Calculated properties

- tetragonal Fe5Co4Ni (P4/m), point defect Ni_{Co}^0, 30-atom cell, from the pure elements: PET-OMat-S (machine-learned potential) energy of formation 0.31 eV
- monoclinic BaRhPdBi2 (P21/m): rMS-RPBEl DOS within ~0.2 eV of EF 0.594 states/eV per atom
- monoclinic NbSe2I2 (C2/m), nanosheet, 1 layer: HSE06+D3 electron affinity 3.76 eV
- tetragonal ZrCr2Al4 (I4/mmm), point defect V_{Cr}^0, 28-atom cell: PBEsol (remark: doubtful) total magnetic moment per cell 0.020 μ_B, highest spin magnetic moment among all atomic sites 1.275 μ_B